| crystal | space group | method | result | experiment |
|---|---|---|---|---|
| NaSb$_{3}$O$_{4}$I$_{2}$ | P1 | r2SCAN | mass density 5.07 g/cm3; formation energy with respect to competing phases 38 meV atom⁻¹; cohesion energy 3.50 eV atom⁻¹ | - |
| KNaLi12S7 | P-6 | r2SCAN+rVV10 | mass density 1.88 g/cm3; formation energy with respect to competing phases 27 meV atom⁻¹; cohesion energy 3.51 eV atom⁻¹ | - |
| MnPtBr$_{6}$ | R$\bar{3}$ | r2SCAN+U+rVV10 | mass density 5.85 g/cm3; formation energy with respect to competing phases 65 meV atom⁻¹ | - |
| Bi2I5Cl | Cm | r2SCAN+rVV10 | mass density 5.40 g/cm3; formation energy with respect to competing phases 14 meV atom⁻¹; cohesion energy 2.33 eV atom⁻¹ | - |
| BiHg$_{4}$Se$_{2}$Cl$_{5}$ | P2$_{1}$/c | r2SCAN+rVV10 | mass density 6.47 g/cm3; formation energy with respect to competing phases -3 meV atom⁻¹; cohesion energy 2.22 eV atom⁻¹ | - |
| NaTlTe$_{2}$ | P$\bar{6}$m2 | r2SCAN+rVV10 | mass density 5.72 g/cm3; formation energy with respect to competing phases 57 meV atom⁻¹; cohesion energy 2.64 eV atom⁻¹; DOS at E$_{F}$ 0.01 per eV per atom | - |
| BaTaNbO6 | P-6 | PBEsol | mass density 6.09 g/cm3 | - |
| yttrium monocarbide (YC) | C2/m | r2SCAN+rVV10 | mass density 4.30 g/cm3; formation energy with respect to competing phases 90 meV atom⁻¹; cohesion energy 6.41 eV atom⁻¹; DOS at E$_{F}$ 0.40 per eV per atom | - |
| calcium chloride (CaCl$_{2}$) | Pbcn | r2SCAN+rVV10 | mass density 2.26 g/cm3; formation energy with respect to competing phases 8 meV atom⁻¹; cohesion energy 4.41 eV atom⁻¹ | CaCl2 (Pnnm): density = 2.15 g/cm³ (given as specific gravity), cohesive energy = 4.23 eV per atom |
| ThMoCN$_{2}$ | Cc | r2SCAN | mass density 9.03 g/cm3; cohesion energy 6.55 eV atom⁻¹ | - |
| ruthenium tetraphosphide (RuP$_{4}$) | C2/m | r2SCAN | mass density 4.67 g/cm3; formation energy with respect to competing phases 29 meV atom⁻¹; cohesion energy 4.47 eV atom⁻¹; DOS at E$_{F}$ 0.03 per eV per atom | RuP4 (r (CdP4 type), P21/c): density = 4.86 g/cm³ (298 K, X-ray density) |
| Sr$_{2}$ZrTeO$_{6}$ | R$\bar{3}$ | r2SCAN | mass density 5.63 g/cm3; formation energy with respect to competing phases 165 meV atom⁻¹; cohesion energy 5.54 eV atom⁻¹ | - |
| NdV$_{2}$O$_{6}$(IO$_{3}$) | Pbcm | r2SCAN | mass density 4.68 g/cm3; formation energy with respect to competing phases -1 meV atom⁻¹ | - |
| Zr2AsP | R-3m | r2SCAN+rVV10 | mass density 6.21 g/cm3; cohesion energy 6.08 eV atom⁻¹; DOS at E$_{F}$ 0.434 per eV per atom | - |
| lithium selenide (Li$_{2}$Se) | P4/nmm | r2SCAN | mass density 3.03 g/cm3; formation energy with respect to competing phases 78 meV atom⁻¹; cohesion energy 3.25 eV atom⁻¹ | Li2Se (Fm-3m): density = 2.91 g/cm³, cohesive energy = 3.34 eV per atom (heats of formation) |
| Ga3AsSe2 | P3m1 | r2SCAN+D4 | mass density 5.09 g/cm3; formation energy with respect to competing phases 33 meV atom⁻¹ | - |
| YScC | R3m | r2SCAN | mass density 3.97 g/cm3; formation energy with respect to competing phases 36 meV atom⁻¹; cohesion energy 5.72 eV atom⁻¹; DOS at E$_{F}$ 0.39 per eV per atom | - |
| SbAsBr$_{6}$ | R3 | r2SCAN+D3 | mass density 3.98 g/cm3; formation energy with respect to competing phases 23 meV atom⁻¹ | - |
| Ra$_{2}$CuSbF$_{2}$ | P6$_{3}$/mmc | PBEsol | mass density 7.33 g/cm3 | - |
| ThAlH$_{2}$ | Cmcm | r2SCAN+rVV10 | mass density 8.05 g/cm3; formation energy with respect to competing phases 60 meV atom⁻¹; cohesion energy 4.17 eV atom⁻¹; DOS at E$_{F}$ 0.32 per eV per atom | - |
| CsCd$_{4}$P$_{3}$ | P4/mmm | r2SCAN | mass density 5.32 g/cm3; formation energy with respect to competing phases -1 meV atom⁻¹; cohesion energy 2.19 eV atom⁻¹ | - |
| CaSnTe2 | R-3m | r2SCAN+rVV10 | mass density 5.29 g/cm3; formation energy with respect to competing phases 51 meV atom⁻¹; cohesion energy 3.70 eV atom⁻¹ | - |
| Li$_{2}$HgSn | P4/mmm | LDA | mass density 7.91 g/cm3; DOS at E$_{F}$ 0.28 per eV per atom | - |
| SnNbSe$_{2}$ | P$\bar{6}$m2 | r2SCAN+rVV10 | mass density 6.54 g/cm3; formation energy with respect to competing phases 6 meV atom⁻¹; cohesion energy 4.66 eV atom⁻¹; DOS at E$_{F}$ 0.29 per eV per atom | - |